At the DD-PBE0 level, a substitutional fluorine impurity (F_O) in amorphous In-Ga-Zn-O of composition In:Ga:Zn = 1:3:6 (former O site (originally Ga/Ga/Zn/In neighbors at 1.87/1.92/2.02/2.42 Å), EF at CB edge, vs. 1/2 F2 and 1/2 O2) (remark: a learned potential made the glass; not checked against measurements; one site in one model; may include the glass's own relaxation) shows an E^f (q = +1) of 0.23 eV.
At the DFT-r2SCAN level, a self-supporting film (orientation (111), thickness 1.53 nm) of CoSi2 (#225) (15-atomic-layer slab, both surfaces Si-terminated, unrelaxed spacing of 0.77 Å to the subsurface Co layer, T = 300 K, transport along [10-1]) (remark: not checked against measurements) shows a G_ball/W (ΔEF = -0.2 eV) of 16.7 G₀/nm, a G_ball/W (ΔEF = -0.1 eV) of 15.8 G₀/nm, a G_ball/W (ΔEF = +0.1 eV) of 15.1 G₀/nm and a G_ball/W (ΔEF = +0.2 eV) of 13.2 G₀/nm.
At the r2SCAN on r2SCAN+rVV10 geometries level, lanthanum on the hafnium sublattice at the 90-degree head-to-tail (011) domain wall in Pca21-phase Hf0.5Zr0.5O2 (a twin that exchanges b and c, by the operation (a,c,b), cations ordered in planes that alternate along a, charge -1, defect at (0, 0, 0) of the non-polar parent's cell, one defect per 75 Å² of wall, wall moving with oxygen staying in its cation tetrahedron) (remark: not checked against measurements; the periodic cell distorts the wall's potential step; the wall slides freely from some places; uncorrected for its images' field, which can attract the wall) shows a largest overall uphill energy for the domain wall to get past the defect, easier of the two directions of 0.266 eV and a highest overall energy barrier for domain-wall motion past the defect in the harder direction of 0.435 eV.
At the RPBE level, substitutional Zr on the Al sublattice paired with a single Al vacancy in ZrAl3 (#139) (D0_23 structure) (remark: the same calculation in r2SCAN missed its lab check on diffusion in compounds) shows a migration barrier perpendicular to the c axis of 1.17 eV, a Q⊥c (formation plus migration), stoichiometric crystal at 300 °C of 3.87 eV and an in-plane (basal) migration barrier Em (reference: lowest metastable intermediate on the path) of 1.10 eV.
According to r2SCAN molecular dynamics, one impact of a neutral 15 eV Ar atom on bare Ru(0001) (incident along the normal, aimed at a point 0.1 Å from the highest Ru atom, on a line that passes 0.10 Å from Ru at the top and 1.48 Å from Ru 2.0 Å below the top, slab at 0 K, depths below the host's highest atom, negative above it) (remark: one trajectory, not a mean) has a projectile kinetic energy Ek at time 1.3 fs of 15.02 eV, a projectile kinetic energy Ek at time 8.9 fs of 14.99 eV, a projectile kinetic energy Ek at time 16.6 fs of 14.88 eV, a projectile kinetic energy Ek at time 24.3 fs of 13.89 eV, a projectile kinetic energy Ek at time 34.9 fs of 1.11 eV and a projectile kinetic energy Ek at time 54.8 fs of 4.20 eV.
At the r2SCAN+rVV10 level, wz-GaN with a cation-site Y concentration of 33.3% ((0001) film, biaxial strain ε = -3%, one quasi-random cation arrangement in a Ga32Y16N48 cell) (remark: not checked against measurements) shows a low-frequency dielectric constant for E ⊥ c, clamped cell of 11.60 and an ε∥(0) for E ∥ c at fixed strain of 13.32.
At the rev-vdW-DF2//r2SCAN+rVV10 level, the reaction O(surface) + 1/2 S2(g) → S(surface) + 1/2 O2(g) on initially bare monoclinic ZrO2(-111), after replacing 6.8 O per nm² by S (1.33 nm² cell) (remark: not checked against measurements) shows an avg. reaction energy, zero to current coverage of 1.93 eV.
According to DFT-PBEsol, migration of the W interstitial in theta-Al2O3 (path: the lowest for long-range travel along one line, charge +2) (remark: a rival form or path lies close; not checked against measurements) has an activation volume for migration (positive when the barrier increases with pressure) of -1.4 Å^3.
According to r2SCAN+rVV10//rev-vdW-DF2, the reaction Rh(cod)(Cp)* → Rh(cyclo[CCHCHCHCH])(cod)* + H* on Rh(211) (cod: 1,5-cyclooctadiene) (remark: the same calculation in rev-vdW-DF2 missed its lab check; the slab's lower magnetic state isn't used) has a forward barrier Ea,fwd, referenced to the adsorbed reactant of 0.38 eV and an ETS relative to the gas-phase reactant of -3.38 eV.
According to DFT-r2SCAN, 3C-SiC:As (F-43m, 1.56% of Si sites, [As] = 7.6×10²⁰ cm⁻³) (periodic dopants in charge state q = 0, undoped lattice parameters from r2SCAN) (remark: not checked against measurements) has an average relative change in lattice parameter for an unconstrained cell of 0.046 %, a relative change in lattice parameter per unit dopant concentration of 0.61 Å^3 and a calculated strain-only band gap change ΔEg on doping of 0.001 eV.
At the DFT-PBEsol level, randomly placed Al vacancies in IrAl (Pm-3m) (6.1 per 100 lattice sites, or 12% of the Al sites) shows a g(EF), electronic density of states per atom at the Fermi level of 0.24 states/(eV atom).
According to transition-state theory on HSE06-D3(BJ)//r2SCAN+rVV10 with a ωB97M-V cluster correction, the reaction SiH2(g) + Cl* → SiH2Cl* (insertion in a surface bond) at a surface Si atom that is rebonded to a step on Cl-covered Si(001)-2×1 with rebonded SB steps (slab model with a 4.73 nm² lateral cell) (remark: not checked against measurements; a higher saddle may lie on the way) has a log10 of the rate constant in s⁻¹ from the adsorbed state at 400 °C of 5.1, a log10 of the rate constant in s⁻¹ from the adsorbed state at 600 °C of 7.0, a log10 of the rate constant in s⁻¹ from the adsorbed state at 800 °C of 8.1 and a log10 of the rate constant in s⁻¹ from the adsorbed state at 1000 °C of 8.9.